## Ti2RbCP (P4mm)
PET-MAD-S 1.6 (machine-learned potential) results
volume per atom: 23 Å3/atom

## ReMoW2S8 (P-6m2), at 2 GPa
r²SCAN+D3(BJ) results
relative change in volume ΔV/V_0: -3.716 %